First-principles data

r²SCAN run on wurtzite GaN, complex formed by a B substitutional on Ga and a P substitutional on N, charge 0, Cs symmetry, local vibrational mode: the 4th highest of 7, mostly of atoms other than the defect's B, in a phonon gap (remark: its lab check passed, but had no case like this) finished: harmonic vibrational frequency shift on substituting ¹⁰B for the defect's ¹¹B = 2.7 cm-1